Computed values

compound, symmetry, method, remark, highest Γ-point phonon frequency [cm^-1]
KInSe2, No. 166, HSE06, without LO-TO splitting, 193
TaIr2, No. 181, PET-MAD-S 1.6 (machine-learned potential), without LO-TO splitting, 189
Lu2NiAl4Si2, No. 139, MACE-MPA-0 (machine-learned potential), without LO-TO splitting, 339
SnBiAs2, No. 160, r²SCAN+rVV10, without LO-TO splitting, 189
CaAg6Sn2, No. 123, PBEsol, without LO-TO splitting, 188
Co2Ga2Se5, No. 164, LDA, doubtful; without LO-TO splitting, 300
Ag3Cu7, No. 12, PET-MAD-S 1.6 (machine-learned potential), without LO-TO splitting, 214
InNbF5, No. 74, PET-MAD-S 1.6 (machine-learned potential), without LO-TO splitting, 586
Ge3SeTe2, No. 139, WC, without LO-TO splitting, 123
FePt3Co8, No. 10, EAM (force field), without LO-TO splitting, 278
Fe2BC3, No. 42, r2SCAN, doubtful; without LO-TO splitting, 1266
TaCu3Al2, P63/mmc, PBEsol, without LO-TO splitting, 344